Calculated properties

formula & symmetry & case & method & remark & result \\
\hline
Ba4YSbO8 & Cmmm & - & vdW-DF-C09 & doubtful: it includes the strain energy of another functional's geometry & ΔE$_f$ -2.94 eV per atom \\
LuCu2As2 & P-3m1 & - & r2SCAN & - & V/N 18.0 Å^3/atom \\
AgAlSr & P$\bar{6}$2m & - & vdW-DF2 & - & near-Fermi-level density of states (DOS, window half-width ≈ 0.2 eV) 0.584 states/eV per atom \\
Li2CdSiS2Te2 & C2 & - & WC & - & electron band mass 0.20 m_0 \\
Nb$_2$S$_6$W & P$\bar{6}$m2 & - & GFN1-xTB (tight binding) & doubtful: it relaxed to a cell whose proportions differ from the given one's by over 8% & V/N 16.7 Å^3/atom \\
CoPt$_3$ & Pmmn & - & PBEsol & - & ΔE$_f$ 0.00 eV per atom \\
C$_8$H$_6$N$_2$S$_6$ & P2$_1$/c & P = 1.5 GPa & HSE06+D3(BJ) & - & calculated lowest direct band-gap energy E$_{dir}$ 1.156 eV; direction-averaged hole mass m$_h$ (harmonic mean) 0.881 m_0 \\
Fe$_2$PtRh$_5$ & I4/mmm & +3% isotropic strain within the (001) plane & TPSS & - & near-Fermi-level density of states (DOS, window half-width ≈ 0.2 eV) 0.883 states/eV per atom; spin polarization near E$_F$ 8.09 %; maximum site-projected spin moment 3.154 Bohr magnetons \\
PbZnSeTe & P3m1 & - & r2SCAN & - & ΔE$_f$ -0.48 eV per atom \\
Br$_5$Li$_2$Ni & Cm & - & PBEsol+DMFT & - & largest screened d-shell local moment in the paramagnetic phase 0.543 Bohr magnetons; largest equal-time local magnetic moment of any d shell 1.271 Bohr magnetons; ratio of the quasiparticle effective mass to the band mass 2.356 \\
Cu$_7$Pb & Fm$\bar{3}$m & - & GFN1-xTB (tight binding) & - & lowest ω$_{opt}$(Γ) (< 0 if imaginary) 31.08 1/cm \\
Al$_5$Ge$_4$Rh$_2$SnY$_6$ & Amm2 & - & LDA & - & near-Fermi-level density of states (DOS, window half-width ≈ 0.4 eV) 0.381 states/eV per atom \\